First-principles data

r²SCAN molecular dynamics run on Ru(0001), with a quarter layer of O in hcp hollows (2×2), recoil ejection of O from the surface, outermost O held by 3 O-Ru bonds to the surface, knocked at 50° to the outward normal with a random open azimuth, 13.49 eV recoil, single trajectory, 1.01 nm² slab cell, 0 K finished: peak magnitude of the restoring force acting on the O recoil = 4.36 eV/Å, O rise at F_max = 0.87 Å, polar emission angle as the O comes clear of the surface = 76 °, E_∥ of O as it clears the surface = 7.07 eV, E_kin of the slab at the instant the ejected O clears the surface = 0.16 eV, largest substrate-atom displacement u_max at the instant the emitted O gets clear = 0.14 Å
r²SCAN molecular dynamics run on hydroxylated monoclinic HfO2(-111) with 2.3 terminal OH and 2.3 bridging OH per nm², recoil ejection of O from the surface, individual trajectory of oxygen recoiling perpendicularly outward from 1.75 Å below the slab's highest atom, initial kinetic energy 10.97 eV, 3 O–Hf bonds to the surface, 0 K, 1.31 nm² cell finished: peak magnitude of the restoring force acting on the O recoil = 5.55 eV/Å, O rise at F_max = 1.07 Å, polar emission angle as the O comes clear of the surface = 12 °, E_∥ of O as it clears the surface = 0.05 eV, E_kin of the slab at the instant the ejected O clears the surface = 0.38 eV, largest substrate-atom displacement u_max at the instant the emitted O gets clear = 0.21 Å